Simulation summary

| compound | symmetry | case | method | remark | result |
|---|---|---|---|---|---|
| Co₃Ge₂ | P6̄m2 | (112̄0) face, 5.8 Å film | DFT-PBEsol | - | magnetic moment 0.6 μB per atom |
| SnSeTe | - | 2D form | PBE+D3(BJ) | - | density of states within about 0.4 eV of the Fermi level 0.308 states/eV per atom |
| WMoO₆ | Pm | 2D form, 2 layers | rev-vdW-DF2 | - | mean distance to the nearest neighbour 1.787 Å; height between the outermost atoms 13.56 Å; mean spacing of the layers 7.212 Å |
| Ge₂SiC | P3m1 | (112̄0) face, 3.5 Å film | DFT-PBE | - | theoretical smallest direct gap 0.492 eV |
| alpha-lead(II) oxide | - | neutral V_O, 32-atom cell, Pb-rich | rev-vdW-DF2 | doubtful | formation energy 1.2 eV |
| Pd₂GeSi | P2₁ | - | DFT-PBEsol | - | volume 15 Å³ per atom |
| pyrite-type CdSe₂ | - | (001) face, 10.1 Å film | DFT-PBE | - | electron affinity 4.3 eV |
| Cd₄TeSe₃ | P4̄3m | - | DFT-PBE | - | density 5.401 g/cm³; mean distance to the nearest neighbour 2.715 Å; lattice constant a 6.302 Å; mean distance from Te to its 4 nearest neighbours 2.820 Å; mean distance from Se to its 4 nearest neighbours 2.700 Å |